We ran r2SCAN+rVV10 with HSE06 band edges on AgIn3P2Te2 (P-4m2) and found that its p-type pinning level above the valence band edge is 0.01 eV and its n-type Fermi-level limit below the conduction band edge is 0.14 eV. When a S(i) center in δ-germanium(IV) sulfide is calculated with r2SCAN+rVV10 with HSE06 band edges (remark: further charges may be stable), the (2+/+) CTL above the VBM is 0.57 eV, the (2+/+) CTL below the CBM is 2.79 eV, the (+/0) CTL above the VBM is 0.59 eV, the (+/0) CTL below the CBM is 2.77 eV, the (0/2-) CTL above the VBM is 3.16 eV and the (0/2-) CTL below the CBM is 0.20 eV. When the (F(i) + Mg(Si)) complex in 4H-silicon carbide is calculated with DFT (r2SCAN), the pair binding energy for Mg(Si)^× + F(i)^• -> (Mg(Si)–F(i))^• (energy cost of separating the pair) is 1.99 eV, the pair binding energy for Mg(Si)′ + F(i)^• -> (Mg(Si)–F(i))^× (energy cost of separating the pair) is 2.21 eV, the pair binding energy for Mg(Si)′′ + F(i)^• -> (Mg(Si)–F(i))′ (energy cost of separating the pair) is 2.27 eV and the pair binding energy for Mg(Si)′′ + F(i)′ -> (Mg(Si)–F(i))′′′ (energy cost of separating the pair) is -0.40 eV. When a H(i) center in kieserite (MgSO4·H2O) is calculated with hybrid DFT (HSE06), the (+/-) CTL above the VBM is 4.13 eV and the (+/-) CTL below the CBM is 3.54 eV. We ran r2SCAN+rVV10 on a v(In)^× center in As4In2SnZn (I-42m, no. 121) (In-rich conditions) (remark: ends as As on In's site beside a vacancy of As) and found that its formation enthalpy is 2.74 eV. When the (010) surface of Co3Fe(PO4)4 (Pm) (ending in 2 O over Co2P2O4, from the bulk band edges) is calculated with hybrid DFT (HSE06), the conduction band minimum below the vacuum level is 6.94 eV. When Al9LaNi3(01-12) (R32, no. 155) (outermost layer half a plane of Al, subsurface Al) is calculated with DFT (r2SCAN), the work function is 4.41 eV. We ran DFT (r2SCAN) on the (11-20) surface of Rb2PtC2 (P-3m1) (ending in Rb2PtC2 over Rb2PtC2, from the bulk band edges) and found that its ionization energy is 2.56 eV. We ran hybrid DFT (HSE06) on a N(Te) center in AgCaSbTe3 (P2_1/m, no. 11) (site multiplicity 2, Wyckoff letter e, coordinates 0.58 0.25 0.34) and found that its (0/-) CTL above the VBM is 0.00 eV and its (0/-) CTL below the CBM is 1.22 eV. We ran DFT (r2SCAN) on a dilute O solute on C's site in HfAl4C4 (P-3m1) (remark: with a chemical potential of 0.0 eV for the replaced atom) and found that its enthalpy of solution from the pure element is -5.88 eV. We ran r2SCAN with HSE06 band edges on a Mg(Al) center in AlBCaO4 (Ccc2, no. 37) (remark: further charges may be stable) and found that its no-phonon line energy for electron trapping by the defect in charge state 0 is 4.21 eV, its reorganisation energy λ for electron capture by a centre of charge 0 is 1.32 eV, its mean phonon energy Eph for capture of an electron by the 0 charge state is 74 meV, its lower-bound estimate of the Huang–Rhys parameter S for electron trapping in charge state 0 is 17.9, its classical NMP barrier (e⁻ capture, initial charge state 0) is 1.58 eV and its peak photon energy emitted if electron capture by the 0 charge state is radiative is 2.89 eV. We ran r2SCAN+rVV10 with HSE06 band edges on a Zr(Ac) center in AcAgCaTe3 (P2_1/m, no. 11) (at the allowed chemical potentials that minimize its formation energy) and found that its E_f(q = +1, EF = E_VBM) is 0.72 eV, its E_f(q = 0, EF = E_VBM) is 1.81 eV and its E_f(q = -1, EF = E_VBM) is 3.35 eV. We ran DFT (r2SCAN) on Hf on Si's site next to Hf on Si's site in α-quartz SiO2 (P3221) and found that its (+/0) CTL above the VBM is -0.18 eV and its (0/-) CTL above the VBM is 6.19 eV. When the (100) surface of BaSr(O2)2 (C2/m) (ending in 2 O over BaSr, from the bulk band edges) is calculated with hybrid DFT (HSE06), the conduction band minimum below the vacuum level is 0.95 eV. We ran DFT (r2SCAN) on AuCaPt4(100) (F-43m, no. 216) (outermost layer half a plane of Au, subsurface 2 Pt) and found that its surface energy σ is 1.45 J/m2. When a Cu(i) center in polar orthorhombic hafnia (Pca2_1, no. 29) is calculated with hybrid DFT (HSE06) (remark: further charges may be stable), the (3+/2+) CTL above the VBM is 0.26 eV, the (3+/2+) CTL below the CBM is 5.82 eV, the (2+/+) CTL above the VBM is 2.02 eV, the (2+/+) CTL below the CBM is 4.06 eV, the (+/-) CTL above the VBM is 4.74 eV and the (+/-) CTL below the CBM is 1.34 eV.